α-cristobalite SiO<sub>2</sub> (101) with silanol number α<sub>OH</sub> = 4.9 nm⁻² (single silanols), B atom (in BCl2; bonded to 2 Cl, and to O of the surface) of the adsorbed product of the step O-H* + BCl3 → O-BCl2* + HCl, 0.61 nm⁻² coverage / r2SCAN+rVV10 (remark: the product may have lower forms) / shortest bond length B-Cl 1.75 Å / longest bond length B-Cl 1.77 Å / bond length B-O (to the surface) 1.34 Å / height above the adsorbate-free surface's top heavy atom 0.9 Å